Calculated properties

r2SCAN gives monoclinic barium bismuthate (C2/m, #12) an elastic constant (C44) of 32.5 GPa, an elastic constant (C55) of 62.3 GPa, an elastic constant (C66) of 34.3 GPa, an elastic constant (C15) of 5.8 GPa, an elastic constant (C25) of -12.9 GPa and an elastic constant (C35) of -10.9 GPa.

r2SCAN+rVV10 predicts that Ba₃GeN (C2/m, #12) has a gap slope with pressure of 49.5 meV/GPa, a calculated gap slope with log volume of -1.18 eV, a calculated least direct gap slope with log volume of -0.45 eV and a hydrostatic bulk modulus of 23.8 GPa.